Calculated properties

melt-quenched amorphous hafnium lutetium tantalum oxide (Hf0.38Lu0.38Ta0.24O1.93) / r2SCAN (remark: a learned potential made the glass) / static dielectric constant: 16.9
melt-quenched amorphous Se-Ge (44 at.% Ge, balance Se) / r2SCAN (remark: a learned potential made the glass) / static dielectric constant: 16.3